Computed values

At the r2SCAN level, a (100)-oriented surface of LaCoGeN in P4/nmm, No. 129 (slab thickness = 9.6 Å) shows a mean distance to the closest neighbouring atom of 2.130 Å, a vertical distance between the film's topmost and bottommost nuclei of 8.094 Å and a shortest interatomic distance of 1.918 Å.
At the r²SCAN+D3(BJ) level, a 2D sheet of ScSbS3 in P21/m, No. 11 (number of layers: 2) shows a mean distance to the closest neighbouring atom of 2.546 Å, a distance between the outermost atomic planes of 15.27 Å and a mean interlayer d-spacing of 9.110 Å.
At the r2SCAN level, the (10-10) surface of In5Bi in R32 (6.6 Å film) shows a mean distance to the closest neighbouring atom of 3.049 Å, a vertical distance between the film's topmost and bottommost nuclei of 5.421 Å and a shortest interatomic distance of 2.952 Å.
At the r2SCAN level, a (010)-oriented surface of La2CuSn6 in Amm2, No. 38 (slab thickness = 4.5 Å) shows a mean distance to the closest neighbouring atom of 2.825 Å, a vertical distance between the film's topmost and bottommost nuclei of 3.668 Å and a shortest interatomic distance of 2.562 Å.